DFT results

When MgNiPt2 (No. 139) is calculated with r2SCAN, the magnetic moment on the nickel atom is 1.06 Bohr magnetons and the magnetic moment on the platinum atom is 0.19 Bohr magnetons.
We ran r²SCAN+U on Rb2K3PuO6 (No. 12) and found that its E_form is -2.07 eV per atom.
We ran r2SCAN on Ba4AgTi3O12 (Im-3m) and found that its Im ε_inter at ħω = 3 eV is 1.8 and its Im ε_inter at ħω = 5 eV is 5.7.
When C19H24N4O2 (No. 1) is calculated with r2SCAN, the r2SCAN-calculated gap in the absence of spin-orbit effects is 3.97 eV.